DFT results

Compound	Case	Method	Remark	H binding energy, interstitial reference 5.1 Å into the GaN (positive = bound), n-type limit with E$_F$ at the GaN CBM [eV]
Si on Ga's site with added H near the interface of Al2O3 on GaN(0001)	3.5 Å into the GaN from interface 1, the Ga face, (0001), of GaN against Al2O3	HSE06	one site in one model; not checked against measurements	0.71